According to HSE06 hybrid DFT, silver replacing gallium in ZnGaInO4 (No. 10) (Ga and Zn ordered in rows, charge -1, spin 1/2, about Cs symmetry, nucleus: Ag with 5 O at 2.09 to 2.23 Å, part of the defect and with the most spin) (remark: transition-metal guests' couplings missed their lab check; the orbital term is left out, and may be large) has a ¹⁰⁷Ag A-tensor principal component (smallest in magnitude) of 15.8 MHz, a ¹⁰⁷Ag HFC tensor eigenvalue with the second-largest absolute value of 120 MHz, a largest-magnitude principal value of the ¹⁰⁷Ag hyperfine tensor of 128 MHz and a core-polarization part of the isotropic ¹⁰⁷Ag hyperfine coupling of 20.1 MHz.